DFT results

We ran vdW-DF2 on BaSr<sub>3</sub>Ni<sub>2</sub>Bi<sub>2</sub>O<sub>12</sub> (P-4m2, No. 115) (remark: doubtful: it includes the strain energy of another functional's geometry) and found that its ΔE<sub>mix</sub> vs. Fm-3m Ba<sub>2</sub>NiBiO<sub>6</sub> and Fm-3m Sr<sub>2</sub>NiBiO<sub>6</sub> is 1.931 meV/atom.